DFT results

Crystal & Space group & Case & Theory & Remark & Result \\
\hline
Ti$_{10}$Mn$_8$FeCu & I4/mmm & - & DFT (PBEsol) & - & density 6.744 g/cm³; mean distance to the nearest neighbour 2.536 Å; lattice constant a 4.165 Å; lattice constant c 29.45 Å; mean distance from the Cu site to its 8 nearest neighbours 2.590 Å \\
Li2GeTe3 & Cc & - & HSE12 & - & calculated band gap 1.29 eV \\
CV2 & P-3m1 & +1% biaxial strain in the (11-20) plane & GFN1-xTB (tight binding) & - & energy relative to the unstrained cell 3.830 meV/atom; mean in-plane stress, positive in tension 2.353 GPa \\
AuIn3Bi3 & I4mm & - & PET-OMAD-S (machine-learned potential) & doubtful: it relaxed to a cell whose proportions differ from the given one's by over 8% & energy of formation 0.01 eV per atom \\
NiPd2Fe & P4/mmm & +2% biaxial strain in the (001) plane, other dimensions held & HSE03 & - & net moment 1.31 μB per atom \\
MnAu4Cd3 & I4/mmm & - & MACE-MPA-0 (machine-learned potential) & - & volume 18.8 Å³ per atom \\
SrCa$_2$TeN$_4$ & Pmn2$_1$ & - & r2SCAN meta-GGA & - & volume 18.4 Å³ per atom \\
PtFe$_{15}$ & Pm$\bar{3}$m & ε_[001] = +1%, uniaxial & TM & - & net moment 2.29 μB per atom \\